Simulation summary

- tetragonal Pt$_{12}$Pd$_{3}$Ga (P4/mmm): vdW-DF2 density of states within about 0.4 eV of the Fermi energy 1.258 states/eV per atom
- purple plague (AuAl$_{2}$), lead-on-aluminum substitution, 1 out of 16: DFT-PBEsol density of states within about 0.4 eV of the Fermi energy 0.282 states/eV per atom
- cubic ScCu$_{4}$Al (F$\bar{4}$3m), neutral copper on the scandium site, 24-atom simulation cell: MS-PBEl density of states within about 0.4 eV of the Fermi energy 0.368 states/eV per atom
- CaCoNiSi2 (I-4m2), neutral Ni-on-Si antisite, 25-atom cell: hybrid DFT (HSE06) density of states within about 0.4 eV of the Fermi energy 0.380 states/eV per atom
- rhombohedral NiCu (R$\bar{3}$m): DFT (r2SCAN) density of states within about 0.4 eV of the Fermi energy 0.805 states/eV per atom, spin polarisation near the Fermi level -53.85 %, highest spin moment of any atom 0.694 μ_B
- alpha-Ta2C (P-3m1): OFR2 density of states within about 0.4 eV of the Fermi energy 0.271 states/eV per atom
- CuAl5 (P-6m2), neutral Cu-on-Al antisite (site 2 of 3), 24-atom cell: DFT (LDA) density of states within about 0.4 eV of the Fermi energy 0.400 states/eV per atom
- orthorhombic Mg$_{2}$Pd$_{5}$Al (Pbam): vdW-DF2 density of states within about 0.4 eV of the Fermi energy 0.233 states/eV per atom
- tetragonal La$_{2}$Rh$_{4}$ZnGa$_{3}$ (P$\bar{4}$m2), neutral gallium vacancy (4-fold site), 30-atom simulation cell: hybrid DFT (HSE06) (remark: doubtful: the cell's symmetry or starting geometry may have kept it from a lower structure) density of states within about 0.4 eV of the Fermi energy 0.364 states/eV per atom
- orthorhombic PdAu$_{3}$ (Pmm2): optPBE-vdW density of states within about 0.4 eV of the Fermi energy 0.377 states/eV per atom
- V2CoNiSi2 (P-4m2), neutral Co-on-Si antisite, 24-atom cell: DFT-PBEsol density of states within about 0.4 eV of the Fermi energy 0.423 states/eV per atom, spin polarisation near the Fermi level -26.90 %
- tetragonal SrPd$_{4}$Bi$_{2}$ (P4$_{2}$/mnm): DFT (r2SCAN) density of states within about 0.4 eV of the Fermi energy 0.510 states/eV per atom